potassium iodide, (001)-oriented slab, ≈10 Å thick, K → Rb substitution at the outermost K sites by PBE+D3(BJ) → E$_{vac}$ − E$_{CBM}$ 1.4 eV
α-quartz germanium oxide, (0001) surface plane, 7.7 Å thick layer by PBE0@PBE → E$_{vac}$ − E$_{CBM}$ 4.9 eV
AlIn$_2$Sb$_3$ (space group I$\bar{4}$m2), (100) surface plane, 4.5 Å thick layer by PBEsol → E$_{vac}$ − E$_{CBM}$ 3.8 eV
PbSSeZn (space group P6$_3$mc), (10$\bar{1}$0) surface plane, 6.8 Å thick layer by PBE → E$_{vac}$ − E$_{CBM}$ 3.4 eV